Crystal	Space group	Case	Method	Remark	Result
Mn3Pd4	C2/m, no. 12	-	PBEsol	not the ground state	average DOS within approximately ±0.2 eV of the Fermi level 0.613 states/eV per atom; spin polarization near the Fermi level -39.59 %; isotropic shear modulus μ (Hill approximation) 53.68 GPa; aggregate Young's modulus Y (VRH) 143.7 GPa; largest on-site spin moment 3.838 μ_B; νH 0.338
TiNb2Si2C5	P3m1, no. 156	keeping the ZrNb2Si2C5 lattice	WC	-	average DOS within approximately ±0.2 eV of the Fermi level 0.411 states/eV per atom
MnPt7Si2	I4/mmm	-3% uniaxial strain along [001]	r2SCAN	-	average DOS within approximately ±0.2 eV of the Fermi level 0.389 states/eV per atom; spin polarization near the Fermi level -2.76 %; largest on-site spin moment 4.085 μ_B
Ca2CuO3 (dicalcium cuprate)	Immm, no. 71	under 10 GPa	WC	-	average DOS within approximately ±0.2 eV of the Fermi level 0.113 states/eV per atom